First-principles data

compound	space group	theory	result
CsAgAu2Se2	C2/m	r2SCAN+rVV10	electron density of states mass 0.50 m_e; effective density of conduction states at 300 K 8.7e+18 per cm³; distance to the next conduction band 0.35 eV; hole mass 0.49 m_e; hole density of states mass 0.48 m_e; effective density of valence states at 300 K 8.4e+18 per cm³
Sr5Bi2OS	P4/mmm	r2SCAN+rVV10 shifted to the HSE06 gap	computed onset above band gap 0.04 eV; onset of direct absorption at 10 per μm 2.14 eV; direct absorption at 589 nm 7.7 per μm; efficiency of an ideal solar cell 0.5 μm thick by direct absorption 30.2 %
Li3La2AlSn4	P-4m2	r2SCAN	permittivity at 633 nm (ε1) 9.2; permittivity at 633 nm (ε2) 21
CdBrF	P21/m	r2SCAN+rVV10	energy above hull 69 meV/atom; cohesive energy 2.95 eV/atom; density 5.20 g/cm³
RbAgSe	P-6m2	r2SCAN + spin-orbit coupling	valence spin splitting 0.00 meV; conduction spin splitting 0.00 meV
CaAu2Sb	Pmmm	r2SCAN	interband ε2 (0.5 eV) 27; interband ε2 (0.75 eV) 15; interband ε2 (1 eV) 13; interband ε2 (1.25 eV) 14; interband ε2 (1.5 eV) 18; interband ε2 (2 eV) 17
C16H12BrNO2	P-1	r2SCAN+rVV10	electrons per atom (filled shells, C 2p) 2.7; band centre from the valence band top (filled shells, C 2p) -5.15 eV; electrons per atom (filled shells, H 1s) 0.7; band centre from the valence band top (filled shells, H 1s) -5.87 eV; electrons per atom (filled shells, O 2p) 4.4; band centre from the valence band top (filled shells, O 2p) -4.81 eV
Rb2KAs2Cl9	P321	r2SCAN+rVV10	bulk modulus 18 GPa